At the rev-vdW-DF2 level, the band of the Si-O stretch of OH bonded to Si (mixed with the motion of the slab's own bonds; the higher in wavenumber of 2 such; one mode per cell) at the reacting site before the step O-Hf(C5H5)(NMe2)2* → O-HfH(C5H5)(NMe2)* + MeN=CH2 (earlier: HfCp(NMe2)3 binds at O-H and loses NMe2 as HNMe2) on α-cristobalite SiO2(101) with a single-silanol density of 4.9 nm⁻² (cell area 1.6 nm²) (remark: such values missed their lab check in r2SCAN+rVV10) shows a harmonic wavenumber of 946 cm-1.
According to DFT-PBEsol, the band of the umbrella of SiH3 bonded to Si (one mode per cell) at the reacting site after the step SiH3Cl(g) → SiH3* + Cl* (at two bonded surface atoms (bare Si and bare Si)) on Si(110) covered with hydrogen except at the reacting site (cell area 1.3 nm²) (remark: the product may have lower forms) has a harmonic wavenumber of 803 cm-1.
According to PBEsol at r²SCAN's lattice, C on Si's site next to P on Si's site in β-Si3N4 (space group P63/m) (charge -3, C1 symmetry, local vibrational mode: the 3rd highest of 5 found about its light atoms, in a phonon gap) (remark: its lab check passed, but had no case like this; the defect has a further local mode, which wasn't calculated; further local modes may be missing) has a harmonic wavenumber of 797 cm-1.
According to rev-vdW-DF2, the band of the skeletal bend at Si bonded to two C, N and O (the lower in wavenumber of 2 such; 2 modes per cell) at the reacting site after the step O-H* + SiMe2(NMe2)2 → O-SiMe2(NMe2)* + HNMe2 on hydroxylated monoclinic HfO2(-111), with 2.3 terminal OH and 2.3 bridging OH per nm² (1.3 nm² cell) (remark: such values missed their lab check in r2SCAN+rVV10; the product may have lower forms; less sure, as it couples to atoms that were held) has a harmonic wavenumber (intensity-weighted mean) of 355 cm-1.